Computed values

[r2SCAN+rVV10] LaInCN2O2 (P3m1) (remark: doubtful): harmonic mean of the directional hole effective masses = 1.768 m0
[r²SCAN] HfGeO4 (Pmn2_1): harmonic mean of the directional hole effective masses = 1.796 m0
[AK13] Sr2GeSiN4 (I-4): harmonic mean of the directional hole effective masses = 1.463 m0
[r²SCAN] Zn2HfSnO6 (R3) (remark: doubtful): harmonic mean of the directional hole effective masses = 2.163 m0
[r²SCAN] Mg2Zn3S3Te2 (R3m): harmonic mean of the directional hole effective masses = 0.333 m0
[r2SCAN+D3(BJ)] ZnPSe2S (P-1) (remark: doubtful): harmonic mean of the directional hole effective masses = 0.661 m0
[PBEsol+D3] In3Al3P5Sb (Cm): harmonic mean of the directional hole effective masses = 0.268 m0
[HISS] CsClF6 (R-3m) (remark: doubtful): harmonic mean of the directional hole effective masses = 7.250 m0
[LDA] MgSnP2O8 (C2/m) (remark: doubtful): harmonic mean of the directional hole effective masses = 1.957 m0
[rVV10] SrGe2Br5Cl (Cm): harmonic mean of the directional hole effective masses = 1.487 m0, maximum zone-centre vibrational frequency of the computational cell = 185.3 cm-1
[r2SCAN+D4] ThOHF (R-3m): harmonic mean of the directional hole effective masses = 1.225 m0
[r²SCAN] Al7As5Sb2 (I-4m2): harmonic mean of the directional hole effective masses = 0.277 m0
[EV93] TlAg2InCl6 (R-3) (remark: doubtful): harmonic mean of the directional hole effective masses = 2.787 m0
[PBEsol] MgZn2Sn3O6 (Fmm2) (remark: doubtful): harmonic mean of the directional hole effective masses = 0.769 m0
[LDA] Tl4H2SeSBr2 (Pm): harmonic mean of the directional hole effective masses = 0.350 m0
[r²SCAN] MgAsSe2Br (C2/m) (remark: doubtful): harmonic mean of the directional hole effective masses = 0.851 m0
[TASK] CdAlBiSe (R3m): harmonic mean of the directional hole effective masses = 0.146 m0
[PBEsol] MgWO4 (I41/a) (remark: doubtful): harmonic mean of the directional hole effective masses = 1.802 m0
[r²SCAN] ScInZn2Rh2O8 (C2/m): harmonic mean of the directional hole effective masses = 1.792 m0, maximum zone-centre vibrational frequency of the computational cell = 638.1 cm-1, alloy formation enthalpy from the Imma parent compounds ScZnRhO4 and InZnRhO4 = 3.588 meV per atom
[PBEsol] CdBe3S2Te2 (Pm): harmonic mean of the directional hole effective masses = 0.316 m0, Hill-averaged shear modulus G_H = 33.68 GPa, E_Hill = 86.17 GPa, ν_H = 0.279, polycrystalline longitudinal sound velocity = 4.869 km/s
[SCAN+rVV10] Li2MgCl4 (Cmmm): harmonic mean of the directional hole effective masses = 1.321 m0
[r²SCAN] In2Ga2AlP5 (I-4m2): harmonic mean of the directional hole effective masses = 0.245 m0
[rev-vdW-DF2] TlSrFCl2 (P2_1/m) (remark: doubtful): harmonic mean of the directional hole effective masses = 2.080 m0
[optB88-vdW] RhClI2 (C2/m): harmonic mean of the directional hole effective masses = 1.723 m0, Hill-averaged shear modulus G_H = 9.18 GPa, E_Hill = 23.97 GPa, ν_H = 0.306
[AK13] MgCu2SiS4 (I-42m): harmonic mean of the directional hole effective masses = 1.089 m0
[MS1] Sn3Si5 (P-43m): harmonic mean of the directional hole effective masses = 0.182 m0
[WC] K4Na3AgO4 (I-42m) (remark: doubtful): harmonic mean of the directional hole effective masses = 2.513 m0
[vdW-DF-cx] Zr2TeSe6 (C2/m): harmonic mean of the directional hole effective masses = 0.694 m0
[mTASK] MgCd2ZnSTe3 (Amm2): harmonic mean of the directional hole effective masses = 0.369 m0
[LAK] H6S2IBr (R3m): harmonic mean of the directional hole effective masses = 1.014 m0
[r2SCAN+D3(BJ)-ATM+SOC] Rb2TlKH4 (Cmmm): harmonic mean of the directional hole effective masses = 1.074 m0
[LDA] Sc2BiSb5S12 (P1) (remark: doubtful): harmonic mean of the directional hole effective masses = 0.592 m0